First-principles data

monoclinic CdIn<sub>2</sub>(001) surface in C2/m, no. 12, 22.8 Å thick film | PET-OMAD-S (machine-learned potential) (remark: doubtful) | surface energy σ 0.36 J/m^2